DFT results

DFT (r2SCAN) gives an O atom (bonded to 3 In at 2.02 to 2.11 Å) in amorphous InGaZnO$_4$ generated with a cooling rate of 270 K/ps (quenched structure 6, no defects) (remark: such values missed their lab check; a learned potential made the glass) a quadrupole coupling C_Q of ¹⁷O of 4.62 MHz and a field-gradient asymmetry η of 0.45.
one-shot HSE06 on r2SCAN+rVV10 orbitals and geometries gives a free-standing (100) film of 10 cation layers cut from α-PbO2-type (Pbcn) TiO2 (indexed on a 4.5 × 5.5 × 4.9 Å cell, bare) (remark: not checked against measurements; one-shot gaps come out too wide in this compound; the k-mesh can miss a band edge) an electron affinity (mean of both faces) of 4.23 eV and a calculated band gap (counting any surface states) of 4.63 eV.
r2SCAN + one-dimensional multiphonon theory with HSE06 coupling predicts that a nitrogen-on-silicon antisite in beta-trisilicon tetranitride [P6$_3$/m, No. 176] (net magnetization 0 μB (q = +1), 1 μB (q = 0)) (remark: the carrier changes its orbital on the way; such values missed their lab check badly, and real capture can be far faster) has a direct multiphonon capture cross-section at 300 K (hole capture at charge 0) of 1.2e-14 cm².
r2SCAN molecular dynamics predicts that one impact of a neutral 35 eV Ar atom on clean monoclinic HfO$_2$($\bar{1}$11) surface (incident along the normal, aimed at a point 0.1 Å from the middle of the widest gap between the top atoms, on a line that passes 0.30 Å from O 2.0 Å below the top and 1.78 Å from Hf 1.5 Å below the top, slab at 0 K, depths below the host's highest atom, negative above it) (remark: one trajectory, not a mean) has a depth of the projectile (at 1 fs) of -2.57 Å, a depth of the projectile (at 6 fs) of -1.92 Å, a depth of the projectile (at 11 fs) of -1.27 Å, a depth of the projectile (at 16.1 fs) of -0.62 Å, a depth of the projectile (at 21.3 fs) of 0.02 Å and a depth of the projectile (at 27.4 fs) of 0.66 Å.
a mean-field microkinetic model on rev-vdW-DF2 (worse than guessing on published processes) gives HCOOH-based thermal ALD of ruthenium from [Ru(η⁶-p-cymene)(η⁴-1,3-cyclohexadiene)] on Ru(0001) (doses: 10 Pa for 2 s then 100 Pa for 10 s, with 5 s purges, chd: 1,3-cyclohexadiene, cymene: p-cymene) (remark: this model missed its lab check; the model has no sink for the precursor's carbon, so any that stays limits growth; no growth of Ru, with solid C favoured; that may be false, as this functional puts deposition too far uphill; not yet steady) a net Ru growth per cycle (100 °C) of 0.0050 atoms/nm².
scalar-relativistic PBE0 predicts that the Na–Si pair (neutral atoms, isolated) (lowest-energy electronic solution found, vs. two non-interacting atoms) (remark: not checked against measurements) has an interaction energy (0.1 Å apart) of 11448.6 eV, an interaction energy (0.125 Å apart) of 8040.0 eV, an interaction energy (0.15 Å apart) of 5940.7 eV, an interaction energy (0.2 Å apart) of 3532.6 eV, an interaction energy (0.25 Å apart) of 2232.7 eV and an interaction energy (0.3 Å apart) of 1478.2 eV.
r2SCAN ΔSCF on r2SCAN+rVV10 geometries gives a surface Si atom (bonded to 4 Ni and Si, and to C of the adsorbate; 0.1 Å above the adsorbate-free surface's top heavy atom) beside intact adsorbed CO2 on bare NiSi(010), in the setting Pnma, whose b is the shortest axis (coverage 0.89 per nm²) (remark: its lab check passed, but had no case like this; the thin slab distorts; the surface is metastable, as it has a lower form) a core-level Si 2p3/2 binding energy (from the Fermi level, calibrated to one measured line) of 99.21 eV, a core-level Si 2p3/2 binding-energy shift (relative to the substrate's own line) of -0.36 eV, an initial-state part of the Si 2p3/2 shift (relative to the substrate's own line) of -0.35 eV and a final-state (screening) part of the Si 2p3/2 shift (relative to the substrate's own line) of -0.01 eV.
LAK predicts that Na [Im-3m] (r2SCAN structure) has a mean Fermi velocity of 11.2 ×10⁵ m/s.
PBEsol ΔSCF on r2SCAN+rVV10 geometries gives a surface O atom (bonded to H and Si, and to Ti of the adsorbate; donating an H bond to O; 0.4 Å below the adsorbate-free surface's top heavy atom; one of 2 alike) beside intact adsorbed TiI4 on a-SiO$_2$ (4.1 OH/nm²) (coverage 0.69 × 10¹⁴ cm⁻²) (remark: its lab check passed, but had no case like this; one small patch, and a learned potential made the glass; the surface is metastable, as it has a lower form) a core-level O 1s binding energy (from the vacuum level of the adsorbate-free surface, calibrated to one measured line) of 538.24 eV and a core-level O 1s binding-energy shift (relative to the substrate's own line) of 0.08 eV.
optB86b-vdW on r2SCAN geometries gives nickel incorporated on the zirconium sublattice in zirconium(III) nitride [Fm$\bar{3}$m, No. 225] (chemical potentials bounded by the elemental phases or spontaneous vacancy formation, competing compounds not considered) (remark: not checked against measurements) a solution energy (Zr-rich, Ni from bulk Ni) of 3.57 eV and a solution energy (N-rich, Ni from bulk Ni) of 0.75 eV.
HISS gives a chlorine–sulfur defect pair ($\mathrm{Cl_{i}}$–$\mathrm{S_{Si}}$) in elemental silicon-I (net magnetization 0 μB (q = +1), 1 μB (q = 0)) (remark: it has rearranged away from the named sites; one vibration describes it poorly; such values missed their lab check) a Huang Rhys factor (charge +1, from the geometry of charge 0) of 20, an effective phonon energy (charge +1, along the +1/0 configuration coordinate) of 24 meV, an effective phonon energy (charge 0, along the +1/0 configuration coordinate) of 13 meV and an emission width at 0 K (hole capture at charge 0) of 0.05 eV.
r2SCAN+rVV10 predicts that a single adatom of Mo on W(110) with one quarter of its top-layer sites taken by Si (remark: not checked against measurements; the added element's arrangement is assumed) has a hopping diffusion barrier in the easiest direction of 1.218 eV and a barrier for exchange with a surface atom of 0.640 eV.
HISS predicts that a silicon vacancy in zinc-blende SiGe (chemically ordered alloy, total spin moment of 2 μ_B in the 0 charge state and 3 μ_B in the -1 charge state, with the 0 state in a metastable geometry) (remark: the spin is unsure; such values missed their lab check) has a vertical emission energy if radiative (electron capture at charge 0) of 0.69 eV, a vertical photoionization energy (electron release from charge -1) of 0.94 eV, a vertical emission energy if radiative (hole capture at charge -1) of 0.41 eV and a vertical photoionization energy (hole release from charge 0) of 0.66 eV.
r2SCAN-D4//ωB97X-D3(BJ) predicts that the gas-phase ion-pair formation e⁻ + IrCp(chd) → IrCp⁻ + chd⁺ + e⁻ (chd: 1,3-cyclohexadiene) (remark: not checked against measurements) has a thermochemical threshold energy at 0 K of 11.33 eV.
DFT (r2SCAN) predicts that a nitrogen–nitrogen defect pair ($\mathrm{N_{O}}$–$\mathrm{N_{O}}$) in sinoite (disilicon dinitride oxide) (charge +2, C1 but nearly Cs symmetry, local vibrational mode: the highest of 2, mainly a stretch of N-N) has a share of the mode's kinetic energy (on one of the defect's two N) of 0.49 and a share of the mode's kinetic energy (on the other of the defect's two N) of 0.49.
RPBE//r2SCAN+rVV10 predicts that the reaction O-H* + O-AlCl2* → (O)2AlCl* + HCl (later ligand exchange; following O-H* + AlCl3 → O-AlCl2* + HCl; the grafted Al is bonded to one O and two OH of the surface) on hydroxylated (0001) surface of α-Al$_2$O$_3$ with a bridging OH density of 15.3 nm⁻² (surface supercell of 1.37 nm²) (remark: not checked against measurements) has a reaction energy (to the separated products) of 0.33 eV, a reaction energy (to the separated products, at the best site found) of 0.27 eV, a reaction energy (to the adsorbed products, before desorption) of 0.35 eV and a desorption energy of the gaseous product of -0.03 eV.
DFT-PBEsol gives sulfur substituted for silicon at the coincidence interface between silicon-terminated CoSi$_2$(111) and tantalum-terminated WC-structured TaN(0001) (one solute per 0.86 nm² of interface, lattice-matched at 7:12 surface cells with a 10.9° twist, mismatch strain of -2.2% and -2.2% taken up by TaN) (remark: the same calculation in r2SCAN missed its lab check; an idealized interface, with no sites tried inside the TaN; the conductor would break within itself first) a Rice-Wang change in the work of separation per solute atom (negative if embrittling) (solute on the CoSi2 fracture surface) of -0.82 eV.
DFT (LDA) predicts that the tetragonal polymorph of HfO$_2$ (P42/nmc) with cerium replacing 3.12% of the host cations (relaxed lattice parameters and positions (zero stress), one Hf$_{31}$CeO$_{64}$ SQS, no configurational averaging) (remark: the same calculation in r2SCAN+rVV10 missed its lab check; functionals disagree widely) has a mean static permittivity (at fixed strain) of 54.0, a lowest principal static permittivity (at fixed strain) of 18.9, a middle principal static permittivity (at fixed strain) of 70.7 and a highest principal static permittivity (at fixed strain) of 72.5.
ωB97M-V//ωB97X-D3(BJ) predicts that the gas-phase dissociation BMe2(OEt)⁺ → BMe2⁺ + OEt (remark: not checked against measurements; a structure keeps a stray imaginary mode) has a dissociation energy at 0 K of 2.24 eV.
r2SCAN+rVV10//rev-vdW-DF2 gives the reaction AlCl3* + ScI3* → AlCl3I* + ScI2* on Al/Sc-terminated Al3Sc(111) (remark: this method puts whole depositions too far uphill) a reaction energy (each species adsorbed separately) of 1.34 eV.
a collision-limit estimate on PBE0-D3(BJ) gives the gas-phase reaction Co(thd)3 → Co(thd)2 + thd (thd: 2,2,6,6-tetramethyl-3,5-heptanedionato) (remark: not checked against measurements; the functionals disagree widely) a log10 of an upper bound on the high-pressure rate constant in s⁻¹ (200 °C) of 2.5, a log10 of an upper bound on the high-pressure rate constant in s⁻¹ (300 °C) of 6.2 and a log10 of an upper bound on the high-pressure rate constant in s⁻¹ (400 °C) of 8.8.
HSE06 on r2SCAN geometries predicts that an O atom (bonded to 3 Ga; to 3 Ga and 1 Zn without the defect; 3.04 Å from the defect) at an O vacancy holding one H (charge +1; as H on metal; the missing O was bonded to 1 In and 2 Ga; nearest metals Ga at 1.9 Å, In at 2.5 Å, Ga at 2.9 Å, Ga at 2.9 Å and Ga at 3.3 Å) in amorphous oxide with a metal composition of In:Ga:Zn = 1:4:1 (remark: such values missed their lab check; a learned potential made the glass) has a quadrupole coupling C_Q of ¹⁷O of 4.98 MHz.
B3LYP-D4/C-PCM predicts that the second transition state in the aqueous cleavage of the Si-C bond of SiF3-CH2SiH3 (a cluster model of SiC or SiCO) by HF2⁻ (3 further explicit waters, etchant at 1 mol/L, associative path; at this point: Si-F forms and H transfer) has a Si-C distance (bond to the leaving group) of 1.886 Å, a magnitude of the imaginary frequency of 202 cm-1, a Si-F distance (forming bond) of 2.240 Å and an angle between the forming bond and the bond to the leaving group of 180 degrees.
RPBE gives Si dangling bond with two N and one O back bonds near the Si(001)/Si$_2$N$_2$O interface (3.5 Å into the amorphous Si2N2O from interface 1, total charge 0, reaction: Si-H + H′2 → Si-H′ + HH′) (remark: one path at one site in one model; not checked against measurements) a forward barrier of 1.88 eV, a reverse barrier of 2.51 eV and a reaction energy (final less initial state) of -0.63 eV.